DFT results

crystal  symmetry  theory  calculated band-gap energy [eV]
BeO2Zn  I-42d  PBE+D3(BJ)  2.80
Al4AsGaP4  R3m  HSE  2.11